| formula | space group | method | 300 K resistivity of 8-nm-wide square nanowires calculated with the r²SCAN functional [μΩ-cm] |
|---|---|---|---|
| Sn$_3$As$_2$ | R$\bar{3}$m | r²SCAN | 44.1 |
| RhGa$_5$ | I4/mcm | r²SCAN | 64.9 |
| ScCuAu | Cmcm | r²SCAN | 19.9 |
| V$_2$CH | P3m1 | r²SCAN | 24.1 |
| Ni$_3$In$_2$Ga | P$\bar{6}$m2 | r²SCAN | 7.8 |
| RuOs$_3$Si$_4$ | Im$\bar{3}$m | r²SCAN | 19.0 |
| LiNiAl$_2$ | Fm$\bar{3}$m | r²SCAN | 14.4 |
| fluorite-type PtSn$_2$ | - | r²SCAN | 23.0 |
| Hf2SnB2 | R-3m | r²SCAN | 23.0 |
| Ti$_6$HgB$_8$C | R3m | r²SCAN | 21.3 |
| TiVB$_4$ | P6/mmm | r²SCAN | 17.8 |
| TbScB4 | P6/mmm | r²SCAN | 25.5 |
| Mg2HfB6 | P6/mmm | r²SCAN | 22.4 |
| YNi$_4$P$_2$ | P4$_2$/mnm | r²SCAN | 52.1 |
| Sr$_3$Al$_2$Ge$_2$ | Immm | r²SCAN | 56.0 |
| TmOs$_2$Si$_2$ | I4/mmm | r²SCAN | 25.9 |